According to PBE, chalcopyrite magnesium silicon arsenide has a ρ_calc of 3.49 g/cm³, a signed distance to the hull of all other phases (positive above) of 1 meV atom⁻¹ and a crystal binding energy relative to isolated atoms of 3.32 eV/atom. According to r2SCAN+D4, ZrNbI₅ in P1̄, no. 2 has a ρ_calc of 5.62 g/cm³ and a signed distance to the hull of all other phases (positive above) of 14 meV atom⁻¹. At the r²SCAN level, yttrium orthoferrite in R3c, no. 161 shows a ρ_calc of 5.51 g/cm³ and a crystal binding energy relative to isolated atoms of 6.23 eV/atom. Experimentally, YFeO3 (perovskite, Pnma) has a density of 5.667 g/cm³ (from unit-cell volume). At the r²SCAN level, V2CrRuP4 in Cmce shows a ρ_calc of 5.69 g/cm³, a signed distance to the hull of all other phases (positive above) of 92 meV atom⁻¹, a crystal binding energy relative to isolated atoms of 4.77 eV/atom and a DOS at the Fermi level of 0.51 per eV per atom.